First-principles data

We ran hybrid DFT (HSE06) on Sr substituting for Hf (Sr_Hf) in monoclinic hafnium dioxide (charge -1, spin 1/2, about C1 symmetry) (remark: this charge is never the stable one) and found that its total net spin on hafnium atoms is -0.03 electrons, its total net spin on oxygen atoms is 1.01 electrons and its total net spin on strontium atoms is 0.02 electrons.